[DD-RSH-CAM] Zn3MgSe4 in P-43m, no. 215, rhenium substituting for zinc, ordered alloy: nearest-neighbour Re–Se distance, charge state +3 = 2.35 angstrom, off-center displacement of Re (charge state +3) = 0.02 angstrom, nearest-neighbour Re–Se distance, charge state +2 = 2.38 angstrom, off-center displacement of Re (charge state +2) = 0.02 angstrom, nearest-neighbour Re–Se distance, charge state +1 = 2.48 angstrom, off-center displacement of Re (charge state +1) = 0.02 angstrom